Calculated properties

According to HSE06, In$_{2}$Bi$_{2}$Se$_{5}$ (space group P3m1) has a theoretical E$_{g}$ (direct) of 0.81 eV.
According to HSE06, Ga$_{8}$Te$_{12}$S$_{3}$ (space group C2/c) has a theoretical E$_{g}$ (direct) of 1.21 eV and a theoretical E$_{gap}$ with SO coupling of 1.13 eV.
At the HSE06 level, CaTaO2N (space group Pna21) shows a theoretical E$_{g}$ (direct) of 3.11 eV, a density of 7.21 g cm⁻³ and an energy relative to competing phases of 51 meV atom⁻¹. Experiment gives CaTaO2N (perovskite, Pnma) an optical gap of 2.4 eV (powder, from absorption onset wavelength, diffuse reflectance).
At the r2SCAN level, ordered Cd$_{0.8}$Zn$_{0.2}$Se (space group I$\bar{4}$) shows a theoretical E$_{g}$ (direct) of 1.14 eV.